{"formula": "Nd2TeS2", "sg": "P-3m1, No. 164", "xc": "r²SCAN+rVV10", "average Bader charge of Nd [e]": 1.91, "average Bader charge of Te [e]": -1.26, "average Bader charge of S [e]": -1.28}
{"formula": "Mn3Pd3Pt2", "sg": "Cmmm", "xc": "r²SCAN", "average volume per atom [Å³ per atom]": 15}